Simulation summary

MoRh (P4/mmm), -1.6% biaxial strain parallel to (001) by HSE06 → calculated VBM–CBM gap 0.00 eV [measured: unstrained MoRh (phase not stated): band gap 0 eV (a metal, no gap)]